Relaxed structures from a DFT study of SiH2CH3 adsorbed on Si-terminated TaSi2(10-12) precovered with 3.9 N(CH3)2 per nm²

They can include metastable forms and reference structures, such as a clean host or a free molecule. Learned potentials proposed many of the starting structures, and made any amorphous part.

A slab (C13H41N6Si61Ta27), relaxed in rev-vdW-DF2 with the first 45 atoms held:
148
Lattice="14.3049 0 0 -4.6427 10.6756 0 0 0 25" pbc="T T F"
Si 10.787 1.638 6
Si 6.519 2.264 6.038
Si -0.298 5.197 6
Si 9.74 5.822 6.038
Si 2.923 8.755 6
Si -1.344 9.381 6.038
Si 13.721 0.529 6.488
Si 2.636 4.087 6.488
Si 5.857 7.646 6.488
Ta 8.317 0.564 6.88
Si 4.068 1.101 6.86
Ta 11.538 4.123 6.88
Si 7.289 4.66 6.86
Ta 0.454 7.681 6.88
Si 10.509 8.218 6.86
Ta 0.257 3.004 7.31
Ta 3.478 6.563 7.31
Ta 6.698 10.121 7.31
Ta 1.67 0.107 7.74
Ta 4.891 3.665 7.74
Ta 8.112 7.224 7.74
Si 9.069 3.049 7.759
Si -2.015 6.607 7.759
Si 1.205 10.166 7.759
Si 12.182 1.921 8.132
Si 1.098 5.48 8.132
Si 4.319 9.038 8.132
Si 6.761 2.045 8.581
Si 2.493 2.671 8.62
Si 9.981 5.604 8.581
Si 5.714 6.229 8.62
Si -1.103 9.162 8.581
Si 8.935 9.788 8.62
Si 9.695 0.936 9.069
Si -1.389 4.494 9.069
Si 1.831 8.053 9.069
Si 0.042 1.508 9.442
Si 3.263 5.067 9.442
Si 6.483 8.625 9.442
Ta 4.291 0.971 9.461
Ta 7.512 4.53 9.461
Ta 10.733 8.088 9.461
Ta 10.536 3.411 9.891
Ta -0.548 6.97 9.891
Ta 2.672 10.528 9.891
Ta 11.939 0.521 10.286
Ta 0.864 4.064 10.325
Si 8.27 6.996 10.286
Ta 4.086 7.635 10.329
Si -2.836 10.56 10.285
Si 5.028 3.442 10.363
Si 8.183 2.302 10.718
Si 11.396 5.869 10.715
Si 0.329 9.431 10.704
Si 2.775 2.478 11.137
Si 5.968 6.052 11.114
Si 12.769 3.065 11.18
Si 1.707 6.623 11.164
Si 9.129 9.594 11.202
Si 4.895 10.193 11.182
Si 5.671 1.385 11.733
Si 8.919 4.899 11.723
Si -2.226 8.48 11.72
Ta 0.306 1.405 12.043
Ta 6.735 8.553 11.991
Ta 3.488 4.929 12.131
Si 10.361 1.894 12.209
Si -0.77 5.502 12.163
Si 2.474 9.005 12.229
Ta 3.225 0.235 12.357
Ta 6.572 3.878 12.381
Ta 9.729 7.375 12.354
Si 12.211 0.364 12.887
Ta 7.945 0.81 12.876
Ta 11.155 4.392 12.876
Ta 0.017 7.986 12.861
Si 1.014 3.87 12.962
Si 4.397 7.53 12.959
Si 7.35 6.313 13.093
Si -3.825 9.756 13.187
Si 0.824 10.379 13.538
Si 8.762 3.2 13.554
Si 1.69 6.224 13.554
Si -2.353 6.768 13.586
Si 2.7 2.321 13.718
Si 12.972 2.728 13.817
Si 5.292 9.97 13.862
H 3.683 4.635 13.979
Si 5.231 5.295 14.072
H 5.924 3.751 14.159
N 6.632 0.285 14.836
N -1.233 7.559 14.834
N 9.78 3.982 14.863
H 8.998 5.963 14.944
H -2.132 9.476 15.036
H 7.112 8.067 15.054
H 2.707 8.961 15.094
H 5.674 2.152 15.178
H -0.404 5.641 15.227
H 14.012 0.399 15.286
H 10.585 2.083 15.38
N -1.019 2.368 15.517
N 2.831 2.497 15.46
N 5.807 9.656 15.525
H 2.052 4.458 15.61
C 9.291 5.149 15.619
H 3.689 0.603 15.71
C 6.304 1.427 15.708
C -1.729 8.671 15.662
C 2.322 9.795 15.695
C -0.661 6.562 15.763
C 10.083 2.932 15.856
C 5.191 5.567 15.943
C 6.884 8.75 15.882
H 7.229 1.937 16.022
C 13.795 1.134 16.074
H -1.806 4.207 16.136
H 7.816 9.296 16.127
H 4.351 6.218 16.227
H 0.253 6.972 16.227
H 1.419 9.456 16.238
C 3.172 1.368 16.303
H 9.148 2.587 16.333
C 2.371 3.623 16.25
H 8.429 4.873 16.256
H 10.104 5.526 16.266
H 6.127 6.044 16.26
H -0.893 9.074 16.258
H 9.297 0.51 16.385
H -2.523 8.324 16.352
H 3.073 10.081 16.438
C -1.223 3.372 16.541
H 5.097 4.604 16.465
H 5.777 1.078 16.61
H 0.419 1.306 16.647
H 10.718 3.339 16.649
H -1.393 6.326 16.559
C 5.422 10.459 16.666
H 13.062 0.69 16.777
H 2.279 0.9 16.763
H 6.603 8.151 16.769
H 1.519 3.331 16.888
H -0.272 3.778 16.93
H 3.165 3.983 16.929
H 10.929 0.345 17.075
H 3.832 1.689 17.129
H 12.542 2.944 17.408
H 5.032 9.825 17.488

A slab (C13H41N6Si61Ta27), relaxed in rev-vdW-DF2 with the first 45 atoms held:
148
Lattice="14.3049 0 0 -4.6427 10.6756 0 0 0 25" pbc="T T F"
Si 10.787 1.638 6
Si 6.519 2.264 6.038
Si -0.298 5.197 6
Si 9.74 5.822 6.038
Si 2.923 8.755 6
Si -1.344 9.381 6.038
Si 13.721 0.529 6.488
Si 2.636 4.087 6.488
Si 5.857 7.646 6.488
Ta 8.317 0.564 6.88
Si 4.068 1.101 6.86
Ta 11.538 4.123 6.88
Si 7.289 4.66 6.86
Ta 0.454 7.681 6.88
Si 10.509 8.218 6.86
Ta 0.257 3.004 7.31
Ta 3.478 6.563 7.31
Ta 6.698 10.121 7.31
Ta 1.67 0.107 7.74
Ta 4.891 3.665 7.74
Ta 8.112 7.224 7.74
Si 9.069 3.049 7.759
Si -2.015 6.607 7.759
Si 1.205 10.166 7.759
Si 12.182 1.921 8.132
Si 1.098 5.48 8.132
Si 4.319 9.038 8.132
Si 6.761 2.045 8.581
Si 2.493 2.671 8.62
Si 9.981 5.604 8.581
Si 5.714 6.229 8.62
Si -1.103 9.162 8.581
Si 8.935 9.788 8.62
Si 9.695 0.936 9.069
Si -1.389 4.494 9.069
Si 1.831 8.053 9.069
Si 0.042 1.508 9.442
Si 3.263 5.067 9.442
Si 6.483 8.625 9.442
Ta 4.291 0.971 9.461
Ta 7.512 4.53 9.461
Ta 10.733 8.088 9.461
Ta 10.536 3.411 9.891
Ta -0.548 6.97 9.891
Ta 2.672 10.528 9.891
Ta 11.945 0.523 10.283
Si 5.034 3.449 10.334
Ta 0.859 4.079 10.289
Si 8.268 7.002 10.284
Ta 4.097 7.647 10.343
Si -2.825 10.559 10.291
Si 8.179 2.303 10.728
Si 11.396 5.864 10.712
Si 0.318 9.42 10.717
Si 5.964 6.04 11.145
Si 2.677 2.469 11.224
Si 12.758 3.066 11.182
Si 1.709 6.642 11.224
Si 9.137 9.601 11.191
Si 4.894 10.214 11.192
Si 5.696 1.341 11.72
Si 8.898 4.898 11.735
Si -2.179 8.473 11.711
Ta 0.278 1.409 12.002
Ta 6.752 8.59 11.957
Si 10.361 1.903 12.218
Ta 3.523 4.959 12.155
Si -0.75 5.469 12.193
Si 2.483 8.989 12.212
Ta 3.29 0.237 12.346
Ta 9.739 7.382 12.343
Ta 6.484 3.824 12.439
Si 12.192 0.382 12.886
Ta 7.951 0.814 12.892
Si 1.041 3.874 12.874
Ta 11.152 4.399 12.877
Ta 0.051 7.935 12.884
Si 4.435 7.642 12.992
Si 7.35 6.377 13.104
Si -3.785 9.792 13.141
Si 4.059 2.565 13.197
Si 0.905 10.31 13.547
Si 8.741 3.205 13.557
Si -2.363 6.81 13.555
Si 13.014 2.72 13.844
Si 1.673 6.059 13.899
Si 5.284 9.927 13.883
H 3.761 4.821 14
Si 5.318 5.524 14.102
H 6.015 3.951 14.263
N 9.782 4.006 14.841
N 6.627 0.303 14.876
H 8.952 5.968 14.946
N -1.336 7.605 14.856
H -2.022 9.627 14.916
H 7.186 8.074 15.059
H -0.12 0.37 15.185
H 5.809 2.241 15.169
H 2.771 9.018 15.156
H 10.611 2.114 15.336
H 1.687 3.463 15.342
H -0.625 5.681 15.408
N -0.884 2.308 15.518
N 5.849 9.635 15.539
C 9.296 5.165 15.61
N 1.97 5.546 15.577
C -1.782 8.801 15.595
C 2.372 9.851 15.749
C 6.156 1.386 15.755
C 10.131 2.967 15.828
C 7.009 8.816 15.846
H 3.308 3.887 15.913
C -1.032 6.583 15.875
H 7.929 9.429 15.939
C -0.13 1.149 15.959
C 2.24 4.175 15.975
C 5.37 5.773 15.98
H 0.925 1.401 16.192
H 10.121 5.566 16.224
H 5.001 6.776 16.234
H -2.671 8.575 16.214
H -1.654 4.108 16.271
H 8.47 4.865 16.283
H 6.427 5.71 16.28
H 1.764 7.484 16.337
H -0.962 9.135 16.256
H 1.488 9.504 16.318
H 9.394 0.536 16.392
H 5.329 1.034 16.402
H 6.989 1.718 16.4
H 9.218 2.624 16.35
H -1.951 6.324 16.437
H 4.805 5.02 16.543
H 3.13 10.175 16.471
C -1.082 3.24 16.611
H 10.808 3.382 16.582
H -0.302 6.981 16.59
C 5.56 10.521 16.648
C 2.079 6.491 16.673
H 6.861 8.283 16.805
H 11.092 0.449 16.927
H 13.719 0.724 16.875
H -0.121 3.6 17.022
H 1.922 4.021 17.021
H 3.109 6.577 17.064
H 12.677 2.756 17.446
H 1.436 6.189 17.524
H 5.263 9.944 17.548

A slab (C12H36N6Si60Ta27), relaxed in rev-vdW-DF2 with the first 45 atoms held:
141
Lattice="14.3049 0 0 -4.6427 10.6756 0 0 0 25" pbc="T T F"
Si 10.787 1.638 6
Si 6.519 2.264 6.038
Si -0.298 5.197 6
Si 9.74 5.822 6.038
Si 2.923 8.755 6
Si -1.344 9.381 6.038
Si 13.721 0.529 6.488
Si 2.636 4.087 6.488
Si 5.857 7.646 6.488
Ta 8.317 0.564 6.88
Si 4.068 1.101 6.86
Ta 11.538 4.123 6.88
Si 7.289 4.66 6.86
Ta 0.454 7.681 6.88
Si 10.509 8.218 6.86
Ta 0.257 3.004 7.31
Ta 3.478 6.563 7.31
Ta 6.698 10.121 7.31
Ta 1.67 0.107 7.74
Ta 4.891 3.665 7.74
Ta 8.112 7.224 7.74
Si 9.069 3.049 7.759
Si -2.015 6.607 7.759
Si 1.205 10.166 7.759
Si 12.182 1.921 8.132
Si 1.098 5.48 8.132
Si 4.319 9.038 8.132
Si 6.761 2.045 8.581
Si 2.493 2.671 8.62
Si 9.981 5.604 8.581
Si 5.714 6.229 8.62
Si -1.103 9.162 8.581
Si 8.935 9.788 8.62
Si 9.695 0.936 9.069
Si -1.389 4.494 9.069
Si 1.831 8.053 9.069
Si 0.042 1.508 9.442
Si 3.263 5.067 9.442
Si 6.483 8.625 9.442
Ta 4.291 0.971 9.461
Ta 7.512 4.53 9.461
Ta 10.733 8.088 9.461
Ta 10.536 3.411 9.891
Ta -0.548 6.97 9.891
Ta 2.672 10.528 9.891
Ta 11.945 0.526 10.296
Si 5.053 3.459 10.299
Ta 0.86 4.076 10.287
Si 8.269 6.997 10.298
Ta 4.084 7.643 10.291
Si -2.828 10.558 10.287
Si 8.181 2.307 10.719
Si 11.394 5.867 10.722
Si 0.322 9.427 10.701
Si 1.679 6.62 11.13
Si 12.777 3.073 11.189
Si 5.922 6.04 11.21
Si 9.123 9.592 11.231
Si 4.906 10.193 11.189
Si 2.672 2.51 11.301
Si 5.707 1.351 11.733
Si 8.909 4.919 11.735
Si -2.207 8.475 11.72
Ta 0.299 1.407 11.996
Ta 3.531 4.999 11.967
Ta 6.736 8.525 12
Si 10.347 1.906 12.202
Si -0.729 5.471 12.197
Si 2.489 9.024 12.188
Ta 3.289 0.251 12.327
Ta 6.531 3.823 12.352
Ta 9.735 7.378 12.37
Si 12.159 0.33 12.9
Ta 7.946 0.808 12.893
Si 1.08 3.875 12.927
Ta 11.167 4.382 12.884
Si 4.324 7.479 12.894
Ta 0.037 7.983 12.859
Si 7.319 6.239 13.165
Si -3.748 9.818 13.168
Si 4.14 2.781 13.283
Si 1.867 6.298 13.514
Si 8.75 3.231 13.572
Si -2.329 6.763 13.594
Si 0.86 10.367 13.563
Si 12.926 2.563 13.826
Si 5.125 9.749 13.834
N 9.835 4.003 14.85
N -1.188 7.559 14.832
N 6.668 0.266 14.871
N 3.771 2.91 14.992
H 9.066 5.988 14.983
H -2.142 9.447 15.046
H 2.587 8.89 15.129
H 2.834 1.038 15.154
H 6.151 2.301 15.21
H 4.705 4.787 15.187
H -0.307 5.661 15.193
H 5.929 7.267 15.217
H 13.422 0.023 15.264
H 10.608 2.079 15.303
N 13.351 2.122 15.488
N 5.501 9.313 15.502
C 9.391 5.169 15.635
C 2.931 1.982 15.713
C 4.031 4.122 15.746
C -0.597 6.561 15.748
C -1.674 8.673 15.665
C 2.322 9.768 15.732
C 6.403 1.401 15.775
C 10.249 2.974 15.822
H 1.913 2.392 15.85
C 13.73 0.808 15.97
H 3.094 4.682 15.956
C 6.07 8.062 15.963
H 0.516 0.707 16.133
H 9.596 0.527 16.222
H -1.248 4.083 16.151
H 10.238 5.532 16.243
H 0.302 6.986 16.227
H 7.159 8.144 16.164
H -0.824 9.125 16.204
H 8.556 4.894 16.308
H 1.435 9.523 16.346
H 7.313 1.598 16.368
H -2.417 8.314 16.402
H 3.152 10.003 16.406
H 5.579 1.163 16.474
H 9.396 2.704 16.474
C -0.778 3.152 16.49
H 11.053 3.366 16.458
H -1.327 6.287 16.534
C 5.522 10.322 16.542
H 3.347 1.761 16.717
H 0.29 3.368 16.7
H 4.5 3.876 16.72
H 6.551 10.647 16.79
H 13.234 0.606 16.94
H 5.574 7.744 16.901
H 13.06 2.854 17.449
H 5.069 9.933 17.475
